α-cristobalite SiO2(101) slab bearing 4.9 single silanols (≡Si-OH) per square nanometer of surface, band of the O-H stretch of OH bonded to Hf (the highest in wavenumber of 3 such; one mode per cell) at the reacting site before the step Hf-O-H* + SiCl4 → Hf-O-SiCl3* + HCl (earlier: HfCl4 binds at O-H and loses Cl as HCl, then H2O replaces the grafted group's Cl with OH, releasing HCl (three times)), slab model with a cell area of 1.6 nm² | rev-vdW-DF2 (remark: such values missed their lab check in r2SCAN+rVV10) | ω_harm: 3804 cm⁻¹